free-standing (110) slab of monoclinic (P21/c) HfO₂ with 8 cation layers, 1 O_ads (peroxide)/38 Å² on each face by r2SCAN+rVV10 (remark: not checked against measurements) => average bond distance in metal layer 1 counting inward from the surface (mean of top and bottom) 2.087 Å, average bond distance in metal layer 2 counting inward from the surface (mean of top and bottom) 2.140 Å, average bond distance in metal layer 3 counting inward from the surface (mean of top and bottom) 2.118 Å, average bond distance in metal layer 4 counting inward from the surface (mean of top and bottom) 2.121 Å
Ru₂Al₃ (No. 139), migration of the Cl interstitial, highest-D direction, (001) in-plane by r2SCAN+rVV10 + harmonic transition-state theory on rescaled r2SCAN geometries and vibrations (remark: not checked against measurements; most of the impurity would be trapped at vacancies, so a measured diffusivity would be lower; reaching this path from the most stable site may cost more) => log₁₀ D (D in m²/s) at 100 °C -30.2, log₁₀ D (D in m²/s) at 400 °C -19.6, log₁₀ D (D in m²/s) at 800 °C -14.6, Arrhenius activation energy Ea of diffusion at 400 °C 1.77 eV, log10 of the diffusion pre-exponential factor D0 (m²/s) at 400 °C -6.3
ScAl₇N₈ (No. 8), Cr-for-Al substitution (CrAl), alloy with ordered site occupancy, 2a crystallographic site with 4 adjacent nitrogen atoms, 1.91 Å away on average by DD-RSH-CAM (remark: a charge may not be stable; this method missed its lab check) => highest stable charge q 2 e
wurtzite GaN, Ru at an interstitial site (Ruᵢ), spin-polarized, total moment 1 μB at charge state +1 and 0 μB at charge state 0, not the lowest-energy structure but a metastable one at charge state 0 by HISS (remark: one charge is never the lowest (negative U); a lower electronic state was found; such values missed their lab check) => free-to-bound emission linewidth at 0 K (hole capture in charge state 0) 0.39 eV